{"compound": "CuSnP", "space_group": "P3m1, trigonal", "method": "r²SCAN+rVV10", "cell volume per atom [Å^3/atom]": 20.7}
{"compound": "GaP3N6", "space_group": "P21/c, monoclinic", "method": "r²SCAN+rVV10", "cell volume per atom [Å^3/atom]": 11.5}
{"compound": "Hf2TiO5", "space_group": "Amm2", "method": "r²SCAN+U", "cell volume per atom [Å^3/atom]": 13.6}
{"compound": "Hg2ZnS3", "space_group": "P42/mmc, tetragonal", "method": "r²SCAN+rVV10", "cell volume per atom [Å^3/atom]": 23.4}
{"compound": "MnAlBO5", "space_group": "Pnma", "method": "r²SCAN+U", "cell volume per atom [Å^3/atom]": 9.3}
{"compound": "Sc2Fe3Rh", "space_group": "R-3m", "method": "r2SCAN", "cell volume per atom [Å^3/atom]": 15.3}
{"compound": "Sr3O2", "space_group": "P21/c, monoclinic", "method": "r2SCAN", "cell volume per atom [Å^3/atom]": 25.6}
{"compound": "Rh3V2O10", "space_group": "P21/c, monoclinic", "method": "r²SCAN+rVV10", "cell volume per atom [Å^3/atom]": 12.7}
{"compound": "PdTe4", "space_group": "C2", "method": "r²SCAN+rVV10", "cell volume per atom [Å^3/atom]": 27.4}
{"compound": "Mg3Ta2N4", "space_group": "R-3m, rhombohedral", "method": "r2SCAN", "cell volume per atom [Å^3/atom]": 11.5}
{"compound": "CaNiIn2O5", "space_group": "Pbam", "method": "r²SCAN+U", "cell volume per atom [Å^3/atom]": 12.0}
{"compound": "Cd2AlAsS2", "space_group": "R3m, rhombohedral", "method": "r²SCAN+rVV10", "cell volume per atom [Å^3/atom]": 24.1}